LaCuZnGe<sub>2</sub> [I-4m2], using the SrCuZnGe<sub>2</sub> cell parameters / GGA-PBEsol / density of states within about 0.2 eV of the Fermi level: 0.465 states/eV per atom
WAsBi [I4/mmm] / SCAN+rVV10 / calculated band gap: 0.00 eV
NpCl<sub>3</sub> [P6<sub>3</sub>/m] / SevenNet-l3i5 (machine-learned potential) / shear modulus (Hill average): 13.27 GPa / Young's modulus (Hill average): 34.28 GPa / elastic constant C11: 36.49 GPa / elastic constant C12: 13.33 GPa / elastic constant C13: 27.68 GPa / elastic constant C33: 60.71 GPa
C22H14N2 [P21/c] / HSE06+D3 (remark: doubtful) / hole mass (harmonic mean over directions): 2.477 m_e
C<sub>5</sub>H<sub>3</sub>I<sub>2</sub>N [Fmm2] / rVV10 / calculated band gap: 2.62 eV
BaIrGa<sub>2</sub> [R-3m] / BEEF-vdW / calculated band gap: 0.00 eV
CsNaPdSe<sub>2</sub> [Imm2] / TASK / hole mass (harmonic mean over directions): 1.102 m_e
TiVO<sub>4</sub> [P-42<sub>1</sub>m] / GGA-PBEsol / density: 4.503 g/cm³ / mean distance to the nearest neighbour: 1.899 Å
Rh<sub>4</sub>NiPt<sub>5</sub> [P3m1] / r²SCAN / net magnetic moment: 0.84 μB per atom
Zn<sub>2</sub>SiSe<sub>4</sub> [I-42d] / HSE06 / calculated smallest direct gap: 2.440 eV
TlScF<sub>6</sub> [R-3] / r²SCAN / elastic constant C33: 62.65 GPa / elastic constant C44: 36.20 GPa / Poisson's ratio (Hill average): 0.115 / longitudinal speed of sound in a polycrystal: 2.912 km/s / transverse speed of sound in a polycrystal: 1.921 km/s / elastic Debye temperature: 253.6 K
CoNiGe<sub>2</sub>Si<sub>2</sub> [R3m], under 5 GPa / r²SCAN / density of states within about 0.2 eV of the Fermi level: 0.187 states/eV per atom
Ag<sub>5</sub>Cu<sub>3</sub> [I4mm] / HSE06 / volume: 15.6 Å³ per atom
AuSbTe [C2/m] / LDA / density of states within about 0.2 eV of the Fermi level: 0.277 states/eV per atom
TaTi<sub>3</sub>SiC<sub>2</sub> [Cmcm] / vdW-DF3-opt2 / calculated band gap: 0.00 eV
Mg<sub>4</sub>AlSe<sub>5</sub> [I4/mmm] / PET-OMAD-S (machine-learned potential) / bulk modulus: 61 GPa